[r2SCAN+rVV10] In4As2Se3 [P21]: density ρ = 5.45 g/cm^3, E_hull (compound itself excluded from the hull) = 13 meV atom⁻¹, E_coh per atom = 3.28 eV per atom